Computed values

With r2SCAN with spin-orbit coupling, we obtain for YIrGe [Pnma] an inversion energy by r2SCAN (negative if inverted) of 0.21 eV.